1. Ca2RhB (C2/m): r²SCAN+rVV10 calculated E_gap 0.0 eV
2. rhombohedral ordered LiTa0.5Nb0.5O3 (R3): DFT (r2SCAN) calculated E_gap 4.1 eV
3. hexagonal In2BP3O12 (P63/m): DFT (r2SCAN) calculated E_gap 4.9 eV
4. AgAl0.625Ga0.375Se2 (I-42d), random-alloy phase: hybrid DFT (HSE06) calculated E_gap 1.9 eV